DFT results

Au substituting for Cu (site 2 of 2) in BaSr3Cu2 [C2/m] (1 in 12) was studied in v2-sregTM, where its average DOS within approximately ±0.4 eV of the Fermi level equals 0.926 states/eV per atom.

The (100) face of Ba2HgAsBi [Cmc21, no. 36] (thickness t = 4.8 Å) was studied in HSE12, where its calculated bandgap energy equals 1.26 eV.

HgZn2Se2Te [P3m1, no. 156] was studied in MS0 (remark: doubtful: the gap is so narrow that the bands may be inverted), where its electron effective mass m* equals 0.03 m0.

Within HSE06, neutral antisite copper on the manganese sublattice in MnCu3Te4 [P-43m, no. 215] (supercell of 32 atoms) (remark: doubtful) is found to have a net spin magnetic moment per cell of 5.902 Bohr magnetons.

BeCu [Pm-3m, no. 221] was studied in HSE06 (remark: doubtful: it includes the strain energy of another functional's geometry), where its ΔH_f equals -0.06 eV atom⁻¹.

Within HSE06, the (100) face of V3Ga2 [P4/mbm, no. 127] (thickness t = 13.0 Å) is found to have a calculated bandgap energy of 0.00 eV.

Within PBEsol, Sc4ZnPt7 [C2, no. 5] (distant pair) (remark: doubtful) is found to have a pair interaction energy E_int (negative values indicate attraction) of 0.266 eV.

The (010) face of Ag7Cu3 [Amm2, no. 38] (thickness t = 6.0 Å) was studied in r2SCAN, where its electron work function equals 4.30 eV.